Y3BiO (Pm-3m) / LDA / DOS within ~0.4 eV of EF 0.899 states/eV per atom
In6P5As (No. 115) / GFN1-xTB (tight binding) / volume 26.8 Å³/atom
CrLuY2O (No. 123), P = 15 GPa / PBEsol / volume 17.5 Å³/atom
Ni4Pt3Co (No. 123) / WC (remark: doubtful: it includes the strain energy of another functional's geometry) / formation energy from the elements -0.04 eV per atom
ZnMgGeO4 (No. 74) / r²SCAN / theoretical density 5.229 g/cc / mean nearest-neighbour (NN) spacing 1.919 Å / lattice constant a 5.868 Å / unit cell dimension b 5.879 Å / lattice constant c 8.334 Å / mean distance between the germanium site and the 6 closest atoms 1.924 Å
SnCoLa3 (No. 221), -1.6% (111) biaxial strain / PBEsol / DOS within ~0.2 eV of EF 0.759 states/eV per atom / ΔE vs. the undeformed cell 5.263 meV per atom / average in-plane stress (σxx + σyy)/2 (tensile > 0) -1.891 GPa
AlNb2ZrC2 (No. 194) / MS2 (remark: doubtful: it includes the strain energy of another functional's geometry) / formation energy from the elements -0.70 eV per atom
monoclinic NbAlO4 / r²SCAN / static relative permittivity 12.4 [expt.: static permittivity = 12 (ceramic, microwave frequency)]